First-principles data

At the DFT (r2SCAN) level, CuCr2O4(SO4)2 in P2_1/c shows a density of 3.67 g/cm³, an energy above competing phases of 80 meV/atom and a cohesive energy of 4.45 eV/atom.